Simulation summary

With HSE06-D3(BJ) on r2SCAN+rVV10 geometries, we obtain for a single CH4 molecule on freestanding graphene with a pore formed by removing one six-carbon ring and substituting N for the 6 edge atoms (remark: r2SCAN+rVV10 missed its lab check on the few such cases measured; the molecule can also react with the sheet; partly strain, at r2SCAN+rVV10's lattice constant) a permeation transition-state energy relative to the gas phase of 1.17 eV and a penetration barrier relative to the physisorption minimum of 1.35 eV. With RPBE-D3(0) on r2SCAN+rVV10 geometries, we obtain for one H2S molecule on free-standing monolayer h-BN with a triangular nine-atom hole (six B and three N) whose 9 rim atoms each carry one H (remark: r2SCAN+rVV10 missed its lab check on the few such cases measured; partly strain, at r2SCAN+rVV10's lattice constant; only a gas that has settled in a well meets a barrier) a permeation transition-state energy relative to the gas phase of -0.030 eV.